Simulation summary

At the PET-OMAD-S (machine-learned potential) level, ordered W₀.₅Mo₀.₅S₃ [Cmmm, orthorhombic] shows a volume of 27.0 Å³/atom.